First-principles data

Mn2FePd3Ni6 (space group Amm2), neutral Mn-on-Pd antisite (next to 2 Fe, 2 Mn, 6 Ni and 2 Pd), 24-atom cell, from the pure elements by MACE-MPA-0 (machine-learned potential) => defect formation energy 0.38 eV
orthorhombic KAgCO3 (space group Pcca, no. 54), neutral carbon vacancy, 24-atom supercell, elemental reference states by DFT (r2SCAN) => defect formation energy 7.90 eV
orthorhombic Cd4SSe2Te (space group Amm2, no. 38), neutral selenium vacancy, 32-atom supercell, elemental reference states by DFT (r2SCAN) => defect formation energy 2.65 eV
trigonal Hf2TaS4Se2 (space group P3m1, no. 156), neutral tantalum on the hafnium site (next to 6 S), 36-atom supercell, elemental reference states by DFT (r2SCAN) (remark: doubtful: it includes the strain energy of another functional's geometry) => defect formation energy 2.16 eV
monoclinic Ga4P3As (space group Cc, no. 9), neutral oxygen in an interstitial position, 32-atom supercell, elemental reference states by hybrid DFT (HSE06) (remark: doubtful: it includes the strain energy of another functional's geometry) => defect formation energy -1.13 eV
Y5Ni2Sn (space group Fmmm), neutral Sn vacancy, 32-atom cell, from the pure elements by TM (remark: doubtful: it includes the strain energy of another functional's geometry) => defect formation energy 3.16 eV
monoclinic KAgCdS2 (space group P2/c, no. 13), neutral cadmium self-interstitial, 30-atom supercell, elemental reference states by MS2 (remark: doubtful: it includes the strain energy of another functional's geometry) => defect formation energy 1.91 eV
rhombohedral In3AlNP3 (space group R3m, no. 160), neutral phosphorus vacancy (site 2 of 6), 48-atom supercell, elemental reference states by BEEF-vdW (remark: doubtful: it includes the strain energy of another functional's geometry) => defect formation energy 3.39 eV
cubic TiPdZnAl (space group F-43m, no. 216), neutral aluminum vacancy, 32-atom supercell, elemental reference states by DFT (r2SCAN) => defect formation energy 1.47 eV
orthorhombic BaNi2Cu3 (space group Cmcm, no. 63), neutral oxygen in an interstitial position, 24-atom supercell, elemental reference states by DFT-PBEsol => defect formation energy -2.61 eV
CrPt2 (space group Fmmm), neutral Pt vacancy, 36-atom cell, Cr-rich by DFT (r2SCAN) => defect formation energy 1.55 eV
La13Zn2 (space group P-1), neutral La vacancy (site 1 of 7), 30-atom cell, La-rich by SevenNet-0 (machine-learned potential) => defect formation energy 0.43 eV
cubic MoAl12 (space group Im-3, no. 204), neutral aluminum on the molybdenum site, supercell size: 52 atoms, chemical potential limit: Mo-rich by r2SCAN+SOC (remark: doubtful: it includes the strain energy of another functional's geometry) => defect formation energy 2.41 eV
monoclinic Sc2PdZn5 (space group P2_1/m, no. 11), neutral palladium vacancy, 32-atom supercell, elemental reference states by DFT-PBEsol => defect formation energy 1.79 eV
rhombohedral Ba3Mn2CoO9 (space group R3m, no. 160), neutral cobalt on the manganese site (site 2 of 2), 30-atom supercell, elemental reference states by DFT-PBEsol (remark: doubtful) => defect formation energy 2.74 eV
tetragonal GdFeSi (space group P4/nmm, no. 129), neutral silicon vacancy, 24-atom supercell, elemental reference states by DFT-PBEsol (remark: doubtful) => defect formation energy 4.22 eV
monoclinic NbMo3S7Se (space group Cm, no. 8), neutral sulfur vacancy (site 2 of 7), 24-atom supercell, elemental reference states by DFT (LDA) (remark: doubtful: it includes the strain energy of another functional's geometry) => defect formation energy 3.72 eV
cubic Rb2ReCl6 (space group Fm-3m, no. 225), neutral rhenium vacancy, 36-atom supercell, elemental reference states by DFT-PBEsol (remark: not the ground state) => defect formation energy 5.71 eV
monoclinic Pb5SnS2Te4 (space group Pm, no. 6), neutral sulfur on the tellurium site (site 1 of 4), 24-atom supercell, elemental reference states by DFT (r2SCAN) => defect formation energy -0.24 eV
orthorhombic RbKZnGe (space group Amm2, no. 38), neutral germanium vacancy (site 1 of 2), 32-atom supercell, elemental reference states by AM05 (remark: doubtful: it includes the strain energy of another functional's geometry) => defect formation energy 2.13 eV
cubic Ta7Ir (space group Pm-3, no. 200), neutral iridium vacancy, supercell size: 32 atoms, chemical potential limit: Ta-rich by AM05 (remark: doubtful: it includes the strain energy of another functional's geometry) => defect formation energy 4.32 eV
AlPSiS, neutral silicon vacancy in a sheet, 48-atom supercell, elemental reference states by DFT (r2SCAN) => defect formation energy 1.94 eV
hexagonal SrLaPt2P2 (space group P6_3/mmc, no. 194), neutral phosphorus on the platinum site, 36-atom supercell, elemental reference states by MACE-MPA-0 (machine-learned potential) => defect formation energy 1.33 eV
La2MoO6 (space group P21/c), neutral Mo vacancy, 36-atom cell, from the pure elements by DFT-PBEsol => defect formation energy 15.26 eV